Calculated properties

Task: estimate the DFT-LDA result for PtPdIr2O8 (Immm, #71) (remark: doubtful: it includes the strain energy of another functional's geometry).
Answer: excess enthalpy over a mechanical mixture of Cmmm IrPdO4 and Cmmm IrPtO4 -4.648 meV/atom